Simulation summary

formula	symmetry	functional	ρ_calc [g cm⁻³]	energy above the convex hull of competing phases [meV atom⁻¹]	cohesive energy [eV/atom]	DOS at the Fermi level [per eV per atom]
CdHf2Zr2N3	P63/mmc	r2SCAN	10.00	40	6.42	0.37